Calculations on Rh11Ac2La2Ba2 (space group P-3m1, trigonal) with DFT-PBE yield a formation energy of -0.44 eV per atom.

Calculations on the AuLa (111) surface (space group Pm-3m, cubic) with DFT-PBE yield a surface energy of 0.80 J/m².

Calculations on Ca3V2O8 (space group C2/c) with DFT-r2SCAN yield a volume of 12.9 Å³ per atom.

With DFT-r2SCAN, we obtain for MgNa3H5 (space group P4/mbm, tetragonal) a formation energy of -0.28 eV per atom.

Calculations on GaTi2N MAX phase with DFT-r2SCAN yield a density of 5.78 g/cm³, an energy above competing phases of -41 meV/atom, a cohesive energy of 5.57 eV/atom and a states at Fermi level of 0.41 per eV per atom. When GaTi2N (P63/mmc) is measured, the density is 5.75 g/cm³ (theoretical density from lattice parameters).

Calculations on the (111) surface of NaLi2Au (space group Fm-3m) with PET-MAD (on structures that it relaxed, not DFT) yield a barrier to splitting gaseous NH3 by a learned potential, which relaxed the structures of 0.68 eV and a barrier to splitting adsorbed NH3 by a learned potential, which relaxed the structures of 1.26 eV.

Calculations on TiBaRa2O5 (space group C2/m, monoclinic) with DFT-r2SCAN yield a mean surface energy of the equilibrium shape of 0.55 J/m², a share of the equilibrium shape on its main form of face of 47 %, a flatness of the equilibrium shape of 1.66, an elongation of the equilibrium shape of 1.11, a sphericity of the equilibrium shape of 0.82 and a formation energy of a 5 nm particle of -2.961 eV per atom.

With DFT-r2SCAN, we obtain for the (110) surface of SrPdP (space group P21/c) a surface energy of 0.79 J/m².

With DFT-PBE, we obtain for the BeAu2 (001) surface (space group I4/mmm, tetragonal) a surface energy of 0.66 J/m².

Calculations on Ru5Y2B4 (space group Fmmm, orthorhombic) with DFT-r2SCAN yield a volume of 13.7 Å³ per atom.

With DFT-PBE, we obtain for the hcp Rh (0001) surface a work function of 5.21 eV. In experiments on Rh (Fm-3m), the work function is 4.58 eV (outgassed surface, thermionic emission).

Calculations on Y2O6S (space group I-42m, tetragonal) with DFT-HSE06 yield a calculated least direct gap of 7.21 eV.